Simulation summary

Formula & Space group & Case & Method & Electronic DOS in a window of about ±0.2 eV centered on the Fermi energy [states/eV per atom] \\
\hline
trigonal ZrTaSeTe$_{3}$ & P3m1 & -0.5% biaxial strain in the (0001) plane & r2SCAN+SOC & 0.486 \\
HfTiSe2Te2 & P3m1 & on the lattice of HfZrSe2Te2 & rVV10 & 0.365 \\
rhombohedral W$_{2}$Si$_{3}$C$_{5}$ & R3m & - & DFT (r2SCAN) & 0.282 \\
tetragonal LaTiPt$_{2}$Zn & I$\bar{4}$m2 & +0.75% biaxial strain in the (100) plane & r2SCAN+SOC & 0.953 \\